Simulation summary

| Formula | Symmetry | Method | λe-ph | Partial λ of the lowest three phonon branches relative to λ_tot [%] | Superconducting transition temperature [K] | Tc (anisotropic) [K] | Phonon-enhanced Sommerfeld coefficient [mJ/(K² mol of formula units)] | Density of states at the Fermi level for both spins [per eV per atom] |
|---|---|---|---|---|---|---|---|---|
| TiAs (titanium monoarsenide) | P6_3/mmc | r2SCAN meta-GGA | 0.19 | 16 | 0.00 | 0.00 | 2.6 | 0.47 |
| Mg-Rh-Au compound Mg2RhAu | P4/mmm | PBEsol+SOC | 0.16 | 55 | 0.00 | 0.00 | 3.2 | 0.29 |
| LaRh | Cmcm | r2SCAN meta-GGA | 0.23 | 40 | 0.00 | 0.00 | 1.9 | 0.33 |
| WNiP2 | P63/mmc | r2SCAN meta-GGA | 0.28 | 49 | 0.00 | 0.00 | 2.8 | 0.23 |